Simulation summary

β-Si3N4(0001) with 6.0 NH2 and 6.0 NH per nm², etch step (*N)SiF3 + H2(g) → *NH + SiHF3(g) (H2 breaking the last Si-N back bond; once the site has reacted with 2 HF; the site also has a dative bond), 1.50 nm² cell by rev-vdW-DF2//r2SCAN+rVV10 (remark: not checked against measurements; the reference surface relaxed to a lower form) => energy of adsorption before reaction (negative = favourable) -0.07 eV, net energy change from isolated reactants to isolated products 0.70 eV, energy of the adsorbed products relative to the separated reactants 0.21 eV, E<sub>des</sub> of the gaseous product 0.49 eV
α-cristobalite SiO<sub>2</sub>(101) with 4.9 Q3 silanols (single Si-OH) per nm², reaction O-MoCl4* + H2O → O-MoCl3(OH)* + HCl (co-reactant's ligand exchange; following O-H* + MoCl5 → O-MoCl4* + HCl; the grafted Mo is bonded to one O of the surface), surface supercell of 1.63 nm² by RPBE//r2SCAN+rVV10 (remark: not checked against measurements) => ΔE<sub>ads</sub> before reaction (negative if bound) -0.38 eV, E(separated products) − E(separated reactants) 0.19 eV, best-site reaction energy including product desorption, from separated reactants to separated products (best of the sites found) 0.14 eV, reaction energy ΔE, separated reactants → adsorbed products (before desorption) 0.10 eV, energy required to desorb the gaseous product 0.09 eV
otherwise Cl-covered Ge(001)-2×1, reaction Si2H6(g) → Si2H5* + H* (dissociative adsorption) at the two atoms of one dimer (bare Ge and bare Ge), 2.56 nm² cell by r2SCAN+rVV10 (remark: not checked against measurements) => ΔE<sub>ads</sub> before reaction (negative if bound) -0.95 eV, energy of the product relative to the separated reactants -1.82 eV
(010) facet of YF<sub>3</sub>, ligand transfer F* + SiCl2(CH3)2 → Cl* + SiFCl(CH3)2, which hands Cl to a top Y atom (originally bonded to 8 F), cell area 1.66 nm² by rev-vdW-DF2//r2SCAN+rVV10 (remark: not checked against measurements) => adsorption energy of the reactant in the initial state, negative when bound -0.45 eV, energy of reaction between the separated reactants and the separated products -0.26 eV, reaction energy before product desorption, relative to the separated reactants -0.82 eV, E<sub>des</sub>(product) 0.56 eV
Si(100)-(2×1), with one OH and one H on each dimer, and every OH on the same side of the row, reaction O-H* + HfCl4 → O-HfCl3* + HCl (first ligand exchange), 1.18 nm² cell by r2SCAN+rVV10 (remark: not checked against measurements) => ΔE<sub>ads</sub> before reaction (negative if bound) -1.23 eV, E(separated products) − E(separated reactants) -0.47 eV, reaction energy ΔE, separated reactants → adsorbed products (before desorption) -0.76 eV, energy required to desorb the gaseous product 0.29 eV
H-terminated Si(001)-(2×1) except at the reaction site, reaction AsH2C(CH3)3(g) → AsHC(CH3)3* + H* (dissociative adsorption; AsHC(CH3)3 goes to the Si atom and H to the Ge atom) at the two atoms of one dimer (bare Si and bare Ge), surface supercell of 2.36 nm² by ωB97M-V//r2SCAN+rVV10 (remark: not checked against measurements) => ΔE<sub>ads</sub> before reaction (negative if bound) -1.47 eV, energy of the product relative to the separated reactants -2.53 eV
clean (110)-oriented AlAs surface, reaction SiH4(g) → SiH3* + H* (dissociative adsorption; SiH3 goes to the As atom and H to the Al atom) at two bonded surface atoms (bare Al and bare As), simulation cell of area 1.36 nm² by HSE06-D3(BJ)//r2SCAN+rVV10 (remark: not checked against measurements) => pre-reaction adsorption energy (negative = energetically favorable) -0.55 eV, energy of reaction from isolated reactants to product -0.92 eV
otherwise clean GaAs(001)-β2(2×4) surface, reaction H2(g) + Cl* → H* + HCl(g) (exchange with a surface group; the molecule's H atom bonds to the surface group's Cl atom, and the rest of the molecule stays on the surface) at a surface Ga atom at the trench's edge, H bonded to a neighbouring As, A = 2.55 nm² per cell by HSE06-D3(BJ)//r2SCAN+rVV10 (remark: not checked against measurements) => ΔE<sub>ads</sub> before reaction (negative if bound) -0.14 eV, E(separated products) − E(separated reactants) 1.12 eV, reaction energy ΔE, separated reactants → adsorbed products (before desorption) 0.52 eV, energy required to desorb the gaseous product 0.60 eV